Computed values

## pretulite (ScPO4), gap: G0W0
the Bethe-Salpeter equation (on r2SCAN's bands, from G0W0's gap) results
calculated energy of the lowest optically active exciton (with E_g from G0W0): 7.12 eV

## Tl knocked out of InP at −0.2% strain
PBEsol with the dimer method results
energy barrier to the displaced atom's return: 0.274 eV

## Ba2BiPuO6 [C2/m]
r2SCAN results
cell volume per atom: 16.9 Å3/atom

## HfO2: the (−111) surface of monoclinic HfO2 with 2 F and 2 H added, and 1 O removed, structure fc70f2
PBEsol results
energy difference ΔE with respect to the starting configuration: -2.87 eV

## CaLu2Cu3Si3 [P-6m2], (0001) surface, another cut
r2SCAN results
surface energy: 1.24 J/m²

## LaNi3 [R-3m], (0001) facet
PET-MAD, on a structure that it relaxed and DFT didn't results
MLIP adsorption energy E_ads of N at the MLIP-relaxed geometry: -1.45 eV

## Pr4H [Pm-3m]
r2SCAN results
E_form: -0.20 eV/atom

## ramsdellite TiO2 [Pnma]
r2SCAN results
net spin moment: 0.00 μB/atom

## CdSbBO5 [C2/c]
HSE06 results
calculated direct gap E_g^dir: 3.93 eV

## SbOBr [P4/nmm]
r2SCAN+rVV10 results
mass density: 6.09 g cm⁻³
energy above the convex hull of competing phases: 30 meV per atom
cohesive energy E_c: 3.48 eV/atom

## antiperovskite La3InN
r2SCAN+rVV10 results
γ (most stable face and termination): 0.86 J/m²
WF of the most easily formed facet in its most stable termination: 2.95 eV

## Ba2FeTiO6 [P4/mmm]
r2SCAN+U results
E_form: -2.77 eV/atom